Calculated properties

gaseous IrH(CH2CHCH2)(OH)(CO)2 was studied in ωB97X-D3(BJ), where its dipole moment μ equals 2.25 D.
gaseous NbF5(OMe2) (name: (dimethyl ether)pentafluoroniobium) was studied in ωB97M-V without VV10//ωB97X-D3(BJ), where its μ equals 4.85 D.
Within ωB97M-V without VV10//ωB97X-D3(BJ), gaseous Cu(acac)(C2Me2) (name: (acetylacetonato)(2-butyne)copper) is found to have a μ of 1.25 D.
gaseous Al(CH3CH(CH3)O)(NH2)2 was studied in ωB97X-D3(BJ), where its dipole moment μ equals 1.15 D.